Computed values

C6H5N5 (#9) by r²SCAN+rVV10 -> energy above hull 271 meV/atom, cohesive energy 5.03 eV/atom, density 1.63 g/cm³